Simulation summary

Q: What does transition-state theory on optB88-vdW//r2SCAN+rVV10 give for the reaction Hf(NMe2)4 → HfC8H24N4(H)* (in which the surface's O-H bond parts, with what it took from the surface in brackets; Hf(NMe2)4 = tetrakis(dimethylamido)hafnium) at a full inhibitor layer of pinacolborane (bound by HBpin + H* → BC6H12O2* + H2; 3.3 per nm²) on OH-terminated amorphous HfO2 (6.7 OH nm⁻²) (1.19 nm² surface unit cell, gas-phase pressure of 10 Pa) (remark: not checked against measurements; a higher saddle may lie on the way; one patch of a glass that a learned potential made; the product can fall back, so it assumes a further step that takes 1 s; with estimated vibrations)?
A: The log10(r_net / s⁻¹) per site at 150 °C, competing reactions neglected is -35.4, the log10(r_net / s⁻¹) per site at 250 °C, competing reactions neglected is -32.6 and the log10(r_net / s⁻¹) per site at 350 °C, competing reactions neglected is -30.7.

Q: What does r2SCAN+rVV10 give for an inhibitor layer of butanethiol (bound by BuSH → C4H9S* + ½ H2) on 0.25 ML O(hcp)/Ru(0001) in the (2×2) phase (supercell area 1.76 nm², surface density 0.6 molecules per nm²)?
A: The work function is 4.68 eV.

Task: estimate the optB88-vdW//r2SCAN+rVV10 result for the reaction Mo(NMe2)3* + H2 → MoH(NMe2)2* + HNMe2 on TiN(111), with a full layer of O in the places of the next N, and H on one O in three, carrying the product of O-H* + Mo(NMe2)4 → O-Mo(NMe2)3* + HNMe2 (slab cell with a surface area of 0.93 nm²) (remark: not checked against measurements; the gaseous product is hardly bound there; the precursor's own reaction is doubtful).
Answer: reaction energy with the products still adsorbed, referenced to the separated reactants 0.82 eV

Q: What does optB88-vdW//r2SCAN+rVV10 give for (cyclopentadienyl)tris(dimethylamido)hafnium adsorbed on a full inhibitor layer of ethanethiol (bound by EtSH → C2H5S* + ½ H2; 6.1 per nm²) on W(110) (clean surface) (slab cell with a surface area of 1.48 nm²) (remark: not checked against measurements)?
A: The molecular adsorption energy (negative if bound) is -0.74 eV.

Task: estimate the r2SCAN+rVV10 result for the reaction [C8H18O3P]* + Ru(tmm)(CO)3 → [C8H18O3P]Ru(tmm)(CO)2* + CO (Ru(tmm)(CO)3 = tricarbonyl(trimethylenemethane)ruthenium) at a full inhibitor layer of octylphosphonic acid (bound by OctPO3H2 + OH* → PC8H18O3* + H2O; 4.1 per nm²) on OH-terminated amorphous SiO2 (4.1 OH nm⁻²) (slab cell with a surface area of 1.45 nm²) (remark: not checked against measurements; from a constrained structure, not a true saddle; one patch of a glass that a learned potential made; the slab has a lower form).
Answer: apparent barrier (transition state vs. separated reactants) 3.84 eV and surface reaction barrier starting from the adsorbed state 4.42 eV

Task: estimate the transition-state theory on r2SCAN+rVV10 result for the reaction Ru(tmm)(CO)3 → Ru(tmm)(CO)2* + CO* (Ru(tmm)(CO)3 = tricarbonyl(trimethylenemethane)ruthenium) at a full inhibitor layer of hexanethiol (bound by HexSH → C6H13S* + ½ H2; 6.1 per nm²) on Cu(111) (clean surface) (1.48 nm² surface unit cell, gas-phase pressure of 10 Pa) (remark: not checked against measurements; a surface atom is drawn up, over an unknown barrier; from a constrained structure, not a true saddle; the final products' energy is unknown; with estimated vibrations).
Answer: log10(r_net / s⁻¹) per site at 150 °C, competing reactions neglected -100.4, log10(r_net / s⁻¹) per site at 250 °C, competing reactions neglected -81.4 and log10(r_net / s⁻¹) per site at 350 °C, competing reactions neglected -68.5

Task: estimate the transition-state theory on optB88-vdW//r2SCAN+rVV10 result for the reaction Mo(cht)(CO)2* + H2 → Mo(cht)(CO)(H2)* + CO on non-crystalline Ta2O5 (OH coverage 4.7 nm⁻²) carrying the Mo(cht)(CO)2* fragment of Mo(cht)(CO)3 → Mo(cht)(CO)2* + CO (1.27 nm² surface unit cell, gas-phase pressure of 10 Pa) (remark: not checked against measurements; one patch of a glass that a learned potential made; the ligand could probably leave far faster unaided; the slab has a lower form; with estimated vibrations).
Answer: base-10 logarithm of the unimolecular rate constant from the adsorbed state in s⁻¹ at 250 °C -1.6

Task: estimate the rev-vdW-DF2//r2SCAN+rVV10 result for the reaction [C3H4F3S]* + MoO2Cl2 → Cl* + [C3H4F3S]MoO2Cl at a full inhibitor layer of CF3C2H4SH (bound by CF3C2H4SH → C3H4SF3* + ½ H2; 5.9 per nm²) on bare Mo(110) (1.54 nm² cell) (remark: not checked against measurements; the top may be a constrained point on the way into the layer).
Answer: apparent barrier (transition state vs. separated reactants) 3.50 eV